Simulation summary

Formula & Space group & System & Functional & Remark & Result & experiment \\
\hline
ordered Hf$_{0.2}$Ti$_{0.8}$SSe & P3m1 & - & r2SCAN+D3(BJ) & doubtful & N(E) within ~0.4 eV of E$_{F}$ 0.175 states/eV per atom & - \\
Au$_{2}$CuSn$_{3}$ & P-6m2 & - & LAK & - & N(E) within ~0.4 eV of E$_{F}$ 0.309 states/eV per atom & - \\
W$_{2}$MoReSe$_{8}$ & Pmm2 & Cl substituting for Se (ClSe) (site 1 of 4), 1 of 16 replaced & vdW-DF & - & N(E) within ~0.4 eV of E$_{F}$ 0.381 states/eV per atom & - \\
Ca2Ni6P5 & I4/mmm & As substituting for P (site 1 of 3), 20% As & GGA-PBEsol & - & N(E) within ~0.4 eV of E$_{F}$ 0.569 states/eV per atom & - \\
NbWO$_{4}$ & Cmmm & - & LDA & - & N(E) within ~0.4 eV of E$_{F}$ 0.431 states/eV per atom & - \\
4Hb-TaSe$_{2}$ & P6$_{3}$/mmc & As substituting for Se (AsSe) (site 1 of 2), 1 of 24 replaced & PBE+D3(BJ) & - & N(E) within ~0.4 eV of E$_{F}$ 0.527 states/eV per atom & - \\
ordered Ta$_{0.5}$Nb$_{0.5}$MoAl$_{6}$ & Pmmm & neutral Al-on-Mo antisite (AlMo), 32-site supercell & LAK & - & N(E) within ~0.4 eV of E$_{F}$ 0.347 states/eV per atom & - \\
ordered Hf$_{0.2}$Zr$_{0.8}$N & R-3m & - & GGA-PBE & - & N(E) within ~0.4 eV of E$_{F}$ 0.333 states/eV per atom & - \\
Heusler LiPd$_{2}$Ge & - & - & GGA-PBEsol & - & N(E) within ~0.4 eV of E$_{F}$ 0.462 states/eV per atom & - \\
Si$_{2}$CGe & Pmn2$_{1}$ & - & SCAN & - & N(E) within ~0.4 eV of E$_{F}$ 0.087 states/eV per atom & - \\
TaSiC$_{2}$ & P3m1 & Bi substituting for Si (BiSi) (site 3 of 3), 1 of 9 replaced & optB86b-vdW & - & N(E) within ~0.4 eV of E$_{F}$ 0.299 states/eV per atom & - \\
PdPtSiGe & Pmc2$_{1}$ & - & LDA & - & N(E) within ~0.4 eV of E$_{F}$ 0.268 states/eV per atom; PdPtGe$_{2}$–PdPtSi$_{2}$ mixing energy (Pmc21 endmembers as reference) 4.639 meV/atom & - \\
V$_{2}$NbN$_{3}$ & P-6m2 & neutral vacancy on the Nb sublattice (v$_{\mathrm{Nb}}$), 24-site supercell & GGA-PBE & - & N(E) within ~0.4 eV of E$_{F}$ 0.352 states/eV per atom; spin polarisation in the vicinity of the Fermi level 0.78 %; net spin magnetisation per cell 0.244 Bohr magnetons; largest on-site spin moment 0.025 Bohr magnetons & - \\
CrN & I4/mmm & - & BLYP & - & N(E) within ~0.4 eV of E$_{F}$ 0.546 states/eV per atom; largest on-site spin moment 2.128 Bohr magnetons & CrN (orthorhombic, Pnma): ordered moment = 2.4 μB (for Cr) \\
Ru$_{3}$Pd & Pm-3m & - & GGA-PBEsol & - & N(E) within ~0.4 eV of E$_{F}$ 1.179 states/eV per atom; Voigt–Reuss–Hill shear modulus 179.8 GPa; Young's modulus E in the Hill approximation 451.9 GPa; highest Γ-point phonon frequency of the simulation cell 218.0 cm^-1; isotropically averaged Drude plasma energy 8.450 eV; bulk resistivity × MFP, directional mean 4.139 10⁻¹⁶ Ω m² & - \\
ZrSnTe4 & P-3m1 & - & r2SCAN+D3(BJ) & - & N(E) within ~0.4 eV of E$_{F}$ 0.292 states/eV per atom & - \\
TaW2MoN4 & P3m1 & neutral W-on-Mo antisite, 32-atom cell & GGA-PBE & - & N(E) within ~0.4 eV of E$_{F}$ 0.345 states/eV per atom & - \\
NbWCrN$_{3}$ & P3m1 & - & GGA-PBEsol & - & N(E) within ~0.4 eV of E$_{F}$ 0.531 states/eV per atom & - \\
K2RuMoO6 & P4/mmm & - & AM05 & - & N(E) within ~0.4 eV of E$_{F}$ 0.346 states/eV per atom & - \\
Zr3Ta2C5 & R-3m & N substituting for C (site 3 of 3), 5% N & GGA-PBE & - & N(E) within ~0.4 eV of E$_{F}$ 0.273 states/eV per atom & - \\
fluorite-type LuH2 & Fm-3m & N substituting for H, 1 in 16 & GGA-PBEsol & doubtful & N(E) within ~0.4 eV of E$_{F}$ 0.180 states/eV per atom & - \\
ordered PtGe$_{0.5}$Si$_{0.5}$ & Pmc2$_{1}$ & Sb substituting for Si (SbSi), +1% biaxial strain in the (001) plane (indexed on the ordered cell), 25% Sb doping & GGA-PBEsol & - & N(E) within ~0.4 eV of E$_{F}$ 0.291 states/eV per atom & - \\
TaNb$_{2}$N$_{3}$ & P-6m2 & W substituting for Nb (WNb), 1 of 8 replaced & LDA & doubtful: the average over energy may be far from the value at the Fermi level itself, and can even change the other way & N(E) within ~0.4 eV of E$_{F}$ 0.099 states/eV per atom & - \\
SiC & P6$_{3}$/mmc & neutral vacancy on the Si sublattice (VSi), 36-site supercell & GFN1-xTB (tight binding) & - & N(E) within ~0.4 eV of E$_{F}$ 0.365 states/eV per atom & - \\
LuScAsP & I-4m2 & - & LAK & - & N(E) within ~0.4 eV of E$_{F}$ 0.087 states/eV per atom & - \\
TiSi & Cmmm & Sb substituting for Si (SbSi), 1 of 16 replaced & r²SCAN & - & N(E) within ~0.4 eV of E$_{F}$ 0.576 states/eV per atom & - \\
ordered SnS$_{0.5}$SeTe$_{0.5}$ & P3m1 & - & PBE+D3(BJ) & - & N(E) within ~0.4 eV of E$_{F}$ 0.255 states/eV per atom & - \\
HfTaCN & R3m & neutral C-on-N antisite (CN), 28-site supercell & GGA-PBEsol & - & N(E) within ~0.4 eV of E$_{F}$ 0.275 states/eV per atom & - \\
Ga$_{2}$NAs & R3m & Sb substituting for As (SbAs), 1 of 7 replaced & GGA-PBEsol & - & N(E) within ~0.4 eV of E$_{F}$ 0.173 states/eV per atom & - \\
TaVB4 & Immm & - & GGA-PBE & - & N(E) within ~0.4 eV of E$_{F}$ 0.388 states/eV per atom; Voigt–Reuss–Hill shear modulus 222.9 GPa; Young's modulus E in the Hill approximation 532.8 GPa; highest Γ-point phonon frequency of the simulation cell 865.9 cm^-1; isotropically averaged Drude plasma energy 5.934 eV; bulk resistivity × MFP, directional mean 7.702 10⁻¹⁶ Ω m² & - \\
ordered SnTe$_{1.5}$Se$_{0.5}$ & Cm & - & r²SCAN & - & N(E) within ~0.4 eV of E$_{F}$ 0.454 states/eV per atom & - \\
PtTe & R-3m & neutral interstitial O atom (O$_{\mathrm{i}}$), 28-site supercell & r2SCAN+rVV10 & - & N(E) within ~0.4 eV of E$_{F}$ 0.412 states/eV per atom & - \\